Simulation summary

compound, space group, system, theory, ΔE vs. the undeformed cell [meV per atom], mean biaxial stress (tension positive) [GPa]
TeO₃, R-3c, (10-10) in-plane biaxial strain of +0.8%, PET-MAD-S 1.6 (machine-learned potential), 1.350, 2.313